Computed values

Task: estimate the PET-OMat-S (machine-learned potential) result for Zr2FeN (P63/mmc) (remark: without LO-TO splitting).
Answer: highest zone-center phonon 453 cm⁻¹

Q: What does DFT-PBEsol give for In3Au3Ni3Pd (P3m1, #156)?
A: The volume is 17 Å³ per atom.

Q: What does r²SCAN+D3(BJ) give for C3H6N8 (P-1, #2) (+2% biaxial strain in the (001) plane, other dimensions held) (remark: doubtful)?
A: The hole mass (harmonic mean over directions) is 3.136 m_e.

Task: estimate the LAK result for SnRb2Br2I2 (I4/mmm, #139) (on the lattice of Rb2GeBr2I2).
Answer: hole mass (harmonic mean over directions) 0.114 m_e

Task: estimate the EAM (force field) result for Fe5Ni2 (C2/m).
Answer: bulk modulus 157 GPa

Task: estimate the DFT (LDA) result for Pt3RhCa2 (R-3m, #166).
Answer: density of states within about 0.2 eV of the Fermi level 0.387 states/eV per atom

Q: What does DFT (r2SCAN) give for HgZn2SSe2 (Cmc21, #36)?
A: The formation energy is -0.7 eV per atom.

Task: estimate the r²SCAN+D3(BJ) result for C4H9NO4Se (Pc, #7).
Answer: shortest distance from Se to its first shell of neighbours 1.940 Å and longest distance from Se to its first shell of neighbours 1.945 Å